Computed values

Task: estimate the r2SCAN meta-GGA result for Ce2Co2SnGeH2 [P4mm].
Answer: density of states within about 0.2 eV of the Fermi level 1.206 states/eV per atom

Q: What does SOGGA give for MnCo2Al5 [I4/mmm]?
A: The magnetic moment is 0.23 μB/atom.

Task: estimate the PET-OMAD-S (machine-learned potential) result for ZrHf2TaSi4 [Pmmm].
Answer: volume 16.8 Å³/atom

Q: What does PET-OMat-S (machine-learned potential) give for V2PdAu [P4/mmm] (fixed V2PdCu cell)?
A: The elastic constant C44 is 162.2 GPa and the Poisson's ratio (Hill average) is 0.322.